Within r²SCAN+rVV10, the reaction AlMe3 → AlMe2* + Me* (dissociative adsorption) on Ru(0001) with O adatoms occupying one in four hcp hollows in a (2×2) array (1.01 nm² cell) (remark: the saddle covers only a later part of the step) is found to have a Bader net atomic charge on the reacting Al atom, transition state of 2.37 e and a Bader net atomic charge on the reacting C atom, transition state of -0.33 e.
Within r²SCAN+rVV10, single Sb adatom on freestanding single-layer h-BN with an N-centred tetravacancy (central N and its three neighbours removed) (at the transition state for passing through) (remark: the top is a crossing of two electronic states) is found to have a normal distance to the central plane of the 2D layer of 0.26 Å, an atoms-in-molecules (AIM) charge on Sb of 1.74 e, a Hirshfeld magnetic moment of Sb of 0.12 Bohr magnetons, a spin moment of the whole cell (N↑ − N↓) of 3 Bohr magnetons, a minimum Sb–N distance of 1.98 Å and a sheet deformation energy of 0.95 eV.
Within ωB97M-V/SMD//B3LYP-D4, the second intermediate in the aqueous cleavage of the Sc-O bond of Sc(OH)2(H2O)-OSc(OH)2(H2O) (a cluster model of Sc2O3) by H2O2 (keeping its O-O bond) (3 further explicit waters, etchant at 1 mol/L, a path on which the metal first binds the new group; at this point: with the bond whole and a new group other than water on the metal) is found to have a bond order (Wiberg) of the Sc–O linkage to the departing fragment of 0.38, an IAO-derived charge of the scandium center of 1.32 e and an IAO charge on the leaving O of -0.84 e.
An O atom (of a hydroxyl; neighbours Ga at 1.91 Å (which has 4 O), In at 2.24 Å (6 O); H at 0.969 Å; 0.97 Å from the defect) at interstitial H (charge -1; as a hydroxyl; nearest metals Ga at 2.4 Å, In at 2.6 Å, In at 2.7 Å, In at 2.8 Å and In at 3.2 Å) in a-In–Ga–Zn–O with cation ratio In:Ga:Zn = 4:1:1 was studied in LAK ΔSCF on r²SCAN geometries (remark: a learned potential made the glass; metals trap two of the electrons, and in HSE06 such forms are almost never as stable as charge +1; includes a lasting rearrangement of the glass; without the cell's charged background, about 0.2 eV higher per unit of positive charge), where its O 1s chemical shift in binding energy, referenced to the average of all O sites in the defect-free film equals 1.82 eV.